DFT results

At the PET-OMat-S (machine-learned potential) level, the (010) surface of In2AlN3 [Imm2] (15.2 Å film) shows a surface energy of 1.5 J/m².

At the PBE level, the Bi4PO4Cl (010) surface [C2/m, monoclinic] (5.8 Å film) shows a surface energy of 0.5 J/m².

At the PBEsol level, the (010) surface of IrCu2Al3 [Cmmm] (18.8 Å film) shows a surface energy of 1.4 J/m².

According to PBE, the (001) surface of Cu [Fm-3m] (7.3 Å film) has a surface energy of 1.5 J/m². In the lab, Cu (Fm-3m) shows a mean surface energy of 1.65 J/m² (solid-vapour).

According to r2SCAN+rVV10, the zinc-blende BP (110) surface [F-43m, cubic] (20.9 Å film) has a surface energy of 2.3 J/m².

According to PET-OMat-S (machine-learned potential), the (001) surface of W2MoSi6 [C222] (19.8 Å film) has a surface energy of 1.6 J/m².

According to PBEsol, the AgSbTe2 (11-20) surface [R-3m, rhombohedral] (8.6 Å film) has a surface energy of 0.4 J/m².

According to SevenNet-0 (machine-learned potential), the rock-salt BiSc (001) surface (12.0 Å film) has a surface energy of 0.5 J/m².

At the PET-MAD-S 1.6 (machine-learned potential) level, the WC-type NbN (11-20) surface [P-6m2, hexagonal] (4.4 Å film) shows a surface energy of 3.2 J/m².

According to PBE, the (001) surface of Li2MnCoAs2 [P-4m2] (12.4 Å film) (remark: doubtful) has a surface energy of 0.3 J/m².

At the PET-OMAD-S (machine-learned potential) level, the AlNaAsI (110) surface [Fmmm, orthorhombic] (11.7 Å film) shows a surface energy of 0.3 J/m².

At the PET-OMat-S (machine-learned potential) level, the (001) surface of BaCeO3 [Pnma] (12.4 Å film) shows a surface energy of 0.8 J/m².